Te on In's site in Rb2In2(Te4O10)(TeO3)2 (P-1) (site 1f at 0.5 0 0.5) was studied in r2SCAN with HSE06 band edges (remark: further charges may be stable), where its FWHM at room temperature of the luminescence from electron capture by a centre of charge +3 equals 0.69 eV.
Within r2SCAN meta-GGA, Mg on Zn's site next to S on O's site in wurtzite ZnO (P63mc) is found to have a (0/+2) thermodynamic transition level above the valence band edge of -0.88 eV.
The (110) surface plane of Cu₂HgGeTeS₃ (Cm) (half a layer of Hg termination above S, from the bulk band edges) was studied in HSE06 hybrid DFT, where its E_vac − E_CBM equals 4.76 eV.
Within r2SCAN meta-GGA, dilute-limit Ba incorporation in tetragonal Nb₃Si (remark: it replaces Nb; with a chemical potential of 0.0 eV for the replaced atom) is found to have a dissolution energy from the elemental solute of 4.88 eV.
A P–C defect pair (P_Si–C_N) in sinoite (disilicon dinitride oxide) was studied in HSE06 hybrid DFT, where its metastable (-1/0) thermodynamic transition level above the valence band edge equals 6.35 eV, its metastable (-1/0) thermodynamic transition level below the conduction band edge equals 0.25 eV, its metastable (-2/-1) thermodynamic transition level above the valence band edge equals 5.00 eV and its metastable (-2/-1) thermodynamic transition level below the conduction band edge equals 1.61 eV.
The (10-11) surface of Hf2NbC3 (P-3m1) (ending in Hf over C and Hf and, on the other side, ending in C over Nb) was studied in r2SCAN meta-GGA, where its γ_avg equals 2.84 J m-2 and its mean tensile surface stress averaged over in-plane directions equals 1.3 N/m.
A H–F defect pair (Hᵢ–F_O) in hafnium silicate (I4₁/amd) was studied in r2SCAN meta-GGA (remark: the host may rearrange around F_O–H_i(-2)), where its (-2/0) thermodynamic transition level above the valence band edge equals 5.48 eV.
Within r2SCAN meta-GGA, a neutral Rh monovacancy in Rh₈Zn₅B₄ (rhodium zinc boride) (Cmmm) (Wyckoff position 8p (0.17, 0.41, 0), Rh-rich conditions) is found to have an E_form of 1.89 eV.
S replacing Se in GeAsSe (C2/m) (under the most favorable growth conditions for the defect) was studied in r2SCAN+rVV10 with HSE06 band edges, where its ΔHf (EF = E_VBM + Eg/2) equals 0.10 eV.
Within HSE06 hybrid DFT, the (100) surface plane of BGO (bismuth germanate) (half a layer of Bi termination above O (out of GeO₄), half a layer of O, half a layer of Ge, 2 O, half a layer of O, 2 Bi, GeO₃ (out of GeO₄), half a layer of Bi and 2 O, from the bulk band edges) is found to have an E_vac − E_CBM of 1.43 eV.
Within r2SCAN+rVV10, the (100) surface of HfSe2S (P21/m) (ending in Se over Hf) is found to have a surface energy γ of 0.35 J m-2.
Within r2SCAN with HSE06 band edges, an O self-interstitial in tetragonal calcium tungstate (under the most favorable growth conditions for the defect) (remark: further charges may be stable) is found to have a formation energy at the VBM for charge state +1 of 1.62 eV, a formation energy at the VBM for charge state 0 of 2.74 eV, a formation energy at the VBM for charge state -1 of 5.47 eV and a formation energy at the VBM for charge state -2 of 8.68 eV.
The (011) surface of MnWO4 (P2/c) (ending in O over Mn, from the bulk band edges) was studied in r2SCAN+U, where its E_vac − E_CBM equals 2.87 eV.
Within r2SCAN meta-GGA, the (100) surface plane of Ho₃PON₄ (I4/mcm) (Ho termination above 2 N) (remark: The ionisation energy lies outside the usual range, so it may be wrong; 4f levels left out) is found to have a mean in-plane tensile surface stress of 1.7 N/m.
Within r2SCAN+rVV10 with HSE06 band edges, a K monovacancy in antiperovskite K₃OI (remark: further charges may be stable) is found to have a FWHM at room temperature of the luminescence from electron capture by a centre of charge 0 of 0.42 eV.
An Y–C defect pair (Y_Hf–C_O) in monoclinic hafnia was studied in HSE06 hybrid DFT (remark: C_O–Y_Hf(+5) has rearranged away from the named sites; C_O–Y_Hf(+5) may not be converged; shallow levels aren't counted), where its highest thermodynamically stable charge state equals 5 e.
Within r2SCAN+U+rVV10, the (0001) surface of NiO2 (P63mc) (ending in O over Ni, from the bulk band edges) is found to have an IP of 8.78 eV.
A C–As defect pair (Cᵢ–As_C) in cubic diamond (carbon) was studied in HSE06 hybrid DFT (remark: another spin is within 0.1 eV), where its net spin magnetic moment ms at defect charge +1 equals 0 μ_B.
A Si monovacancy in Zn₂GeSiN₄ (I-4) (chemical potential limit: equilibrium with host decomposition phases) was studied in r2SCAN with HSE06 band edges (remark: further charges may be stable), where its formation energy at the VBM for charge state +4 equals 2.36 eV, its formation energy at the VBM for charge state +3 equals 2.92 eV, its formation energy at the VBM for charge state +2 equals 3.53 eV, its formation energy at the VBM for charge state +1 equals 4.96 eV, its formation energy at the VBM for charge state 0 equals 7.01 eV and its formation energy at the VBM for charge state -1 equals 10.26 eV.
Within r2SCAN meta-GGA, the (110) surface plane of CuAlTeSe (Cc) (Se termination above Al, Se and Al, from the bulk band edges) is found to have an IP of 5.21 eV.
Ni diffusing interstitially in corundum aluminum oxide (q = 0) was studied in HSE06 hybrid DFT, where its 3D migration barrier equals 1.50 eV.
Within r2SCAN meta-GGA, the (100) surface of LiCu2Si (Fm-3m) (ending in 2 Cu over LiSi) is found to have a WF of 4.28 eV.
A neutral O vacancy in layered perovskite Sr2RuO4 (I4/mmm) (site 4c at 0 0.5 0, O-rich) was studied in r2SCAN meta-GGA, where its unrelaxed formation energy E_f equals 4.43 eV and its total magnetic moment change ΔM equals 0.9 μ_B.
Within r2SCAN+rVV10 with HSE06 band edges, a Br self-interstitial in RbTi₂Br₉ (rubidium titanium bromide) (P2/c) (chemical potential limit: equilibrium with host decomposition phases) is found to have a ΔHf (EF = E_VBM + Eg/2) of 2.20 eV.
As replacing Se in Tb₃ONSe₂ (C2/m) (4i site at (0.37, 0, 0.53), under the growth conditions most favorable for the defect) was studied in r2SCAN with HSE06 band edges (remark: further charges may be stable), where its ΔHf (EF = E_VBM + Eg/2) equals 1.12 eV.
An O–Mg defect pair (O_C–Mg_Si) in 4H-silicon carbide was studied in HSE06 hybrid DFT, where its (0/+1) thermodynamic transition level above the valence band edge equals 0.31 eV, its (0/+1) thermodynamic transition level below the conduction band edge equals 2.83 eV, its (-1/0) thermodynamic transition level above the valence band edge equals 3.04 eV and its (-1/0) thermodynamic transition level below the conduction band edge equals 0.10 eV.
A N monovacancy in Ca₄SiN₄ (P2₁/c) (site 4e, (x, y, z) = (0.4, 0.53, 0.6), μ limit with the lowest defect E_form) was studied in r2SCAN with HSE06 band edges (remark: further charges may be stable), where its formation energy at the VBM for charge state +3 equals -2.51 eV, its formation energy at the VBM for charge state +2 equals -2.15 eV and its formation energy at the VBM for charge state +1 equals -0.97 eV.
Within DD-RSH-CAM, S vacancy in β-GeS2 (P21/c) (site 4e at 0.33 0.03 0.8) is found to have a (0/+2) thermodynamic transition level above the valence band edge of 1.10 eV, a (0/+2) thermodynamic transition level below the conduction band edge of 3.29 eV, a (-1/0) thermodynamic transition level above the valence band edge of 3.56 eV, a (-1/0) thermodynamic transition level below the conduction band edge of 0.82 eV, a (-2/-1) thermodynamic transition level above the valence band edge of 3.65 eV and a (-2/-1) thermodynamic transition level below the conduction band edge of 0.74 eV.
Within r2SCAN meta-GGA, the (110) surface plane of B2 YbRh (YbRh termination above YbRh) is found to have an outward displacement of the outermost Yb atoms relative to the slab centre of 0.09 Å and an outward displacement of the outermost Rh atoms relative to the slab centre of -0.21 Å.
Within r2SCAN meta-GGA, the (111) surface plane of cubic Laves phase HfCo₂ (Hf termination above Co) is found to have a WF of 3.91 eV.
Within r2SCAN+rVV10, the (10-10) surface plane of Sr₃Te₂Se (P-3m1) (half a layer of SrSe termination above SrTe) is found to have a filled surface-state position with respect to the VB maximum of 0.23 eV and a mean in-plane tensile surface stress of -0.3 N/m.
Within r2SCAN meta-GGA, intermetallic Sc₃Cu₂Al (P4/mmm) is found to have a formation enthalpy of -0.35 eV per atom.